With r²SCAN with HSE06 band edges, we obtain for P vacancy in BaP10 (Cmc21) (site 4a at 0 0.45 0.94, in the growth that favours it most) (remark: further charges may be stable) a ΔE$_{f}$(q = +1) with the Fermi energy at the VBM of -0.07 eV, a ΔE$_{f}$(q = 0) with the Fermi energy at the VBM of 1.59 eV and a ΔE$_{f}$(q = -1) with the Fermi energy at the VBM of 2.37 eV.